First-principles data

IrGa₄Al intermetallic (I4/mcm, tetragonal), point defect Ag_Ir, dopant: Ag, 25% | HSE06 (remark: doubtful: the k-mesh, or the interpolation on it, may be too coarse) | DOS within ~0.4 eV of E_F: 0.292 states/eV per atom
rocksalt ScS (Fm-3m, cubic), point defect F_S, 1 in every 16 substituted | HSE06 | DOS within ~0.4 eV of E_F: 0.415 states/eV per atom
NaBa3SrTa3O12 (R-3m) | PBEsol | E_f: -2.97 eV per atom
Y₄Se₃S (Pm-3m, cubic), neutral point defect V_S, 32-atom supercell, referenced to the pure elements | PBEsol | E_form: 4.09 eV
Mg2Sc2Ag3Zn (P-4m2), neutral Ag-on-Sc antisite, 32-atom cell | r2SCAN+SOC | DOS within ~0.4 eV of E_F: 0.510 states/eV per atom
rubidium magnesium antimonide (RbMgSb) (P4/nmm, tetragonal), (1 0 0) slab, slab thickness = 17.0 Å | r2SCAN+D3(BJ) | VBM depth below vacuum: 3.56 eV
MgHf₁₂In₃ intermetallic (P4/mmm, tetragonal), neutral point defect In_Hf (site 2 of 5), 32 atoms per supercell | r²SCAN | DOS within ~0.4 eV of E_F: 0.815 states/eV per atom
calcium palladium rhodium germanide (CaPdRhGe₂) (I-4m2, tetragonal), neutral point defect V_Ge, 25 atoms per supercell | PBEsol | DOS within ~0.4 eV of E_F: 0.516 states/eV per atom
Cu₂HgGeSe₂Te₂ (C2, monoclinic), point defect Tl_Hg, 1 in every 4 substituted | PET-OMAD-S (machine-learned potential) | substitution energy E_sub: 0.31 eV
Sn₈Ge₇Si (P3m1, trigonal), neutral point defect Snᵢ, 48-atom supercell, referenced to the pure elements | HSE06 (remark: doubtful: it includes the strain energy of another functional's geometry) | E_form: 2.31 eV
(1 1 0) NaCl-type BaPo surface, slab thickness = 10.0 Å | PBEsol | electron affinity (EA): 2.60 eV
SrPb₂O₂Cl₂ (C2/m, monoclinic) | rVV10 | E_f: -1.89 eV per atom
Hf2PdP2 (P63/mmc) | TASK | DOS within ~0.2 eV of E_F: 0.164 states/eV per atom
α-V2O5 (Pmmn), Au substituting for V, 1 in 8 | r²SCAN | lattice parameter a: 3.616 Å | cell length b: 11.89 Å | c-axis lattice parameter: 4.271 Å | average bond length at the dopant site (5 nearest neighbors): 2.035 Å | lattice volume change on a per-atom basis: 2.953 %
hafnium tin oxide (HfSnO₄) (Cmmm, orthorhombic), point defect Bi_Sn, 1 in every 8 substituted | HSE06 | calculated max. energy gap near E_F: 1.483 eV | calculated occupied-unoccupied gap: 0.792 eV | net magnetic moment of the simulation cell (spin only): 1 μB | maximum local spin moment: 0.226 μB
NbMnFeAl intermetallic (F-43m, cubic), neutral point defect Al_Nb, 32 atoms per supercell | r²SCAN | DOS within ~0.4 eV of E_F: 0.611 states/eV per atom | DOS spin polarization near E_F: -19.99 % | net magnetic moment of the simulation cell (spin only): 39.93 μB | maximum local spin moment: 3.466 μB